According to B2GP-PLYP-D3(BJ)//ωB97X-D3(BJ), dissociative electron attachment to gas-phase CoOI yielding CoO⁻ + I (remark: not checked against measurements; a ground state's spin is unsure) has a thermochemical reaction threshold ΔE(0 K) of 1.57 eV. According to B2GP-PLYP-D3(BJ)//ωB97X-D3(BJ), the gas-phase dissociative ionization e⁻ + AlH3(OMe2) → AlH3 + Me2O⁺ + 2 e⁻ (remark: not checked against measurements) has a thermochemical reaction threshold ΔE(0 K) of 10.79 eV. According to PBE0-D3(BJ)//ωB97X-D3(BJ), the gas-phase EI fragmentation TiF4 + e⁻ → [TiF3]⁺ + F + 2e⁻ (remark: not checked against measurements) has a thermochemical reaction threshold ΔE(0 K) of 14.96 eV. At the CCSD(T)//ωB97X-D3(BJ) level, the reaction FeOF(g) + e⁻ → FeO(g) + F⁻(g) (remark: not checked against measurements; some of this molecule's thresholds have a large triples correction; a ground state's spin is unsure) shows a thermochemical reaction threshold ΔE(0 K) of 1.92 eV. According to B2GP-PLYP-D3(BJ)//ωB97X-D3(BJ), the gas-phase dissociative electron attachment e⁻ + GaBr3(PMe3) → GaBr2(PMe3)⁻ + Br (remark: not checked against measurements) has a thermochemical reaction threshold ΔE(0 K) of 1.67 eV. According to B2GP-PLYP-D3(BJ)//ωB97X-D3(BJ), the gas-phase dipolar dissociation e⁻ + Cu(C2H4) → C2H4⁺ + Cu⁻ + e⁻ (remark: not checked against measurements) has a thermochemical reaction threshold ΔE(0 K) of 9.44 eV. According to B2GP-PLYP-D3(BJ)//ωB97X-D3(BJ), the fragmentation of gaseous Al(O2CH) into Al⁻ and O2CH upon electron attachment (remark: not checked against measurements) has a thermochemical reaction threshold ΔE(0 K) of 5.19 eV. At the r2SCAN-D4//ωB97X-D3(BJ) level, the gas-phase dissociative ionization e⁻ + FeBr(CO) → Fe(CO)⁺ + Br + 2 e⁻ (remark: not checked against measurements) shows a thermochemical reaction threshold ΔE(0 K) of 11.37 eV. According to PBE0-D3(BJ)//ωB97X-D3(BJ), the gas-phase dissociative electron attachment e⁻ + ZnCl(StBu) → Zn(StBu)⁻ + Cl (remark: not checked against measurements) has a thermochemical reaction threshold ΔE(0 K) of 2.85 eV. At the ωB97M-V//ωB97X-D3(BJ) level, the gas-phase dissociative ionization e⁻ + BMe2(iPr) → BMe(iPr) + CH3⁺ + 2 e⁻ (remark: not checked against measurements) shows a thermochemical reaction threshold ΔE(0 K) of 14.22 eV. At the B2GP-PLYP-D3(BJ)//ωB97X-D3(BJ) level, the electron-induced heterolytic cleavage NbCl5(CO) → NbCl4(CO)⁺ + Cl⁻ in the gas phase (remark: not checked against measurements) shows a thermochemical reaction threshold ΔE(0 K) of 7.08 eV. According to PBE0-D3(BJ)//ωB97X-D3(BJ), dissociative electron attachment to gas-phase CHClBr2 yielding CHBr2⁻ + Cl (remark: not checked against measurements) has a thermochemical reaction threshold ΔE(0 K) of 1.58 eV. At the ωB97M-V//ωB97X-D3(BJ) level, the gas-phase dissociative ionization e⁻ + WOCl4(SMe2) → WOCl4 + Me2S⁺ + 2 e⁻ (remark: not checked against measurements) shows a thermochemical reaction threshold ΔE(0 K) of 9.30 eV. At the B2GP-PLYP-D3(BJ)//ωB97X-D3(BJ) level, the gas-phase dissociative ionization e⁻ + LaCl3(SMe2) → LaCl2(SMe2)⁺ + Cl + 2 e⁻ (remark: not checked against measurements) shows a thermochemical reaction threshold ΔE(0 K) of 10.66 eV. According to ωB97M-V//ωB97X-D3(BJ), the gas-phase dissociative ionization e⁻ + SiMeF3 → SiMeF2⁺ + F + 2 e⁻ (remark: not checked against measurements) has a thermochemical reaction threshold ΔE(0 K) of 14.60 eV. At the PBE0-D3(BJ)//ωB97X-D3(BJ) level, the electron-induced ion-pair dissociation of gaseous IrF2(NH2) into NH2⁺ and IrF2⁻ (remark: not checked against measurements) shows a thermochemical reaction threshold ΔE(0 K) of 11.18 eV. At the ωB97M-V//ωB97X-D3(BJ) level, the gas-phase ion-pair formation e⁻ + CuCp(SMe2) → CuCp⁻ + Me2S⁺ + e⁻ (remark: not checked against measurements; a structure keeps a stray imaginary mode) shows a thermochemical reaction threshold ΔE(0 K) of 9.39 eV. At the r2SCAN-D4//ωB97X-D3(BJ) level, the gas-phase ion-pair formation e⁻ + TeCl(OMe) → TeCl⁻ + OCH3⁺ (rearranged) + e⁻ (remark: not checked against measurements) shows a thermochemical reaction threshold ΔE(0 K) of 7.25 eV. According to ωB97M-V//ωB97X-D3(BJ), the gas-phase ion-pair formation e⁻ + Htriaz → CH3CHNNNHCH(CH3)2⁺ + CH3⁻ + e⁻ (parent molecule: 1,3-diisopropyltriazene) (remark: not checked against measurements) has a thermochemical reaction threshold ΔE(0 K) of 9.11 eV. At the B2GP-PLYP-D3(BJ)//ωB97X-D3(BJ) level, the gas-phase dissociative ionization e⁻ + SnH(NMe2) → SnH + NMe2⁺ + 2 e⁻ (remark: not checked against measurements; a ground state's spin is unsure; the ion is taken intact, though it has a lower isomer) shows a thermochemical reaction threshold ΔE(0 K) of 11.60 eV. At the r2SCAN-D4//ωB97X-D3(BJ) level, the gas-phase dissociative ionization e⁻ + SiClI → SiCl⁺ + I + 2 e⁻ (remark: not checked against measurements) shows a thermochemical reaction threshold ΔE(0 K) of 10.44 eV. According to CCSD(T)//ωB97X-D3(BJ), the gas-phase dissociative ionization e⁻ + OsO2Cl2 → OsOCl2⁺ + O + 2 e⁻ (remark: not checked against measurements; some of this molecule's thresholds have a large triples correction) has a thermochemical reaction threshold ΔE(0 K) of 13.93 eV. According to CCSD(T)//ωB97X-D3(BJ), the gas-phase dissociative ionization e⁻ + HNEtMe → C2H5 + NHMe⁺ (rearranged) + 2 e⁻ (parent molecule: ethylmethylamine) has a thermochemical reaction threshold ΔE(0 K) of 9.41 eV. At the CCSD(T)//ωB97X-D3(BJ) level, the gas-phase dissociative electron attachment e⁻ + BO2 → BO⁻ + O (remark: not checked against measurements) shows a thermochemical reaction threshold ΔE(0 K) of 2.90 eV. According to ωB97M-V//ωB97X-D3(BJ), the gas-phase dissociative electron attachment e⁻ + HfCp(NH2)2 → HfCp(NH2)⁻ + NH2 (remark: not checked against measurements) has a thermochemical reaction threshold ΔE(0 K) of 4.13 eV. According to ωB97M-V//ωB97X-D3(BJ), F⁻ formation from gaseous TeO2F2 by electron-induced ion-pair dissociation, leaving a rearranged TeO2F⁺ fragment (remark: not checked against measurements; unsure, as CCSD(T) disagrees) has a thermochemical reaction threshold ΔE(0 K) of 9.90 eV. At the r2SCAN-D4//ωB97X-D3(BJ) level, dissociative electron capture by CF3OH in the gas phase giving CF3 + OH⁻ (parent molecule: trifluoromethanol) (remark: not checked against measurements) shows a thermochemical reaction threshold ΔE(0 K) of 3.00 eV. At the ωB97M-V//ωB97X-D3(BJ) level, the gas-phase dissociative ionization e⁻ + Sn(SiMe3)Cl3 → SnCl3 + SiMe3⁺ + 2 e⁻ (remark: not checked against measurements) shows a thermochemical reaction threshold ΔE(0 K) of 9.23 eV. According to r2SCAN-D4//ωB97X-D3(BJ), the gas-phase dissociative electron attachment e⁻ + HfH(NMe2)2 → Hf(NMe2)2 + H⁻ (remark: not checked against measurements) has a thermochemical reaction threshold ΔE(0 K) of 2.65 eV. At the r2SCAN-D4//ωB97X-D3(BJ) level, the gas-phase dissociative ionization e⁻ + acnac → CH3CCHC(O)CH3 + NMe⁺ (rearranged) + 2 e⁻ (parent molecule: the neutral radical of the 4-methylamino-3-penten-2-onato ligand) (remark: not checked against measurements) shows a thermochemical reaction threshold ΔE(0 K) of 11.50 eV. At the ωB97M-V//ωB97X-D3(BJ) level, the gas-phase dissociative electron attachment e⁻ + HfCp2Me2 → HfCpMe2⁻ + Cp (remark: not checked against measurements) shows a thermochemical reaction threshold ΔE(0 K) of 4.28 eV. At the CCSD(T)//ωB97X-D3(BJ) level, the gas-phase dissociative ionization e⁻ + TiCpCl → TiCl + Cp⁺ + 2 e⁻ (remark: not checked against measurements) shows a thermochemical reaction threshold ΔE(0 K) of 13.28 eV.